First-principles data

[PBEsol] Al4CoPt2 in #166, (0001) surface plane, 6.8-Å-thick slab (remark: doubtful: the average over energy may be far from the value at the Fermi level itself, and can even change the other way): density of states within about 0.2 eV of the Fermi level = 0.211 states/eV per atom
[r2SCAN] B2O6PbRa in #148, neutral interstitial F (F_i), 30-atom simulation cell: largest shift of a host atom = 0.311 Å
[PBEsol+DMFT] Cr4SbSe8 in #166, S replacing Se (S_Se) (3-fold site), substituted fraction x = 1/16: largest lasting moment of a d shell in the paramagnet = 3.348 μB, largest instantaneous moment of a d shell = 3.570 μB
[PET-MAD-S 1.6 (machine-learned potential)] Pt2RhSc4Zn in #166, (10-10) surface plane, 6.6-Å-thick slab: surface energy = 1.61 J/m²
[HSE06] AlV3Zr2 in #166, neutral vanadium vacancy defect (Va_V), 24-atom supercell, elemental reference states (remark: doubtful: it includes the strain energy of another functional's geometry): defect formation energy = 1.24 eV
[vdW-DF-cx] ordered Y2Si1.5Ge1.5 in #8 (remark: doubtful: it includes the strain energy of another functional's geometry): energy of mixing from Y2Ge3 and Y2Si3 in the Immm structure = 6.477 meV/atom
[GW (G0W0 from PBE)] AlAsIn2P2 in #8, neutral In on the Al site (In_Al), 36-atom simulation cell: theoretical widest gap near the Fermi level = 1.381 eV, theoretical gap between filled and empty levels = 1.381 eV
[rVV10] Pd3PtSe8 in #12: density of states within about 0.4 eV of the Fermi level = 0.403 states/eV per atom
[PBEsol+D3] AlO3Si in #162 (remark: doubtful: it includes the strain energy of another functional's geometry): energy of formation = -2.63 eV per atom
[r²SCANh] B4As3P in P-43m (remark: doubtful: it includes the strain energy of another functional's geometry): energy of mixing from BP and BAs in the F-43m structure = 11.21 meV/atom
[HSE06] ordered Ta0.1Nb0.9 in #123, (110) surface plane, 6.9-Å-thick slab: theoretical band gap = 0.00 eV
[r2SCAN] TiCu3O4 in Cm: density of states within about 0.4 eV of the Fermi level = 0.484 states/eV per atom